First-principles data

Within transition-state theory on HSE06-D3(BJ)//r2SCAN+rVV10, RuO4 adsorbed on a full inhibitor layer of butylphosphonic acid (bound by BuPO3H2 + OH* → PC4H10O3* + H2O; 3.4 per nm²), less one molecule per cell, on amorphous SiO2 with 4.1 OH per nm² (1.45 nm² cell, gas at 10 Pa) (remark: not checked against measurements; one patch of a glass that a learned potential made; the slab has a lower form; with estimated vibrations) is found to have a log10 of the equilibrium fractional coverage by the intact molecule at 250 °C, ignoring reactions of -5.6.